Ni₂Si (Pnma), V_Si–B complex, B next to 9 Ni
functional: DFT (r2SCAN)
shortest B-Ni distance: 2.06 Å
distance of B from the nearest ideal Si site (a vacated one): 0.12 Å